{"formula": "ferroelectric o-phase (Pca21) Hf0.5Zr0.5O2 (111) layer between two grounded Ru (0001) contacts", "case": "cation-ordered monodomain film of 6 cation layers, hcp Ru strained to the film lattice, sharp interfaces, P relative to cubic fluorite, top interface with 1/2 excess H per terminal cation, P toward the bottom electrode", "xc": "HSE06 band edges on the r²SCAN+rVV10 line-up", "remark": "this method missed its lab check", "electron barrier (interface that the polarization points away from) [eV]": 2.32, "electron barrier (interface that the polarization points toward) [eV]": 2.45, "hole barrier (interface that the polarization points away from) [eV]": 3.42, "hole barrier (interface that the polarization points toward) [eV]": 3.28}